With PBE0-D3(BJ), we obtain for the gas-phase reaction Pb(NEtMe)4 → Pb(NEtMe)3 + NEtMe a Pb-N bond length to the leaving ligand in the reactant of 2.171 Å, a Wiberg-Mayer bond order to the leaving group (total) of 0.69, a relaxed force constant of the cleaved bond, before cleavage of 169 N/m, a Bader fragment charge of the leaving ligand before dissociation of -0.41 e and an electronic dissociation energy to unrelaxed fragments of 149 kJ mol⁻¹.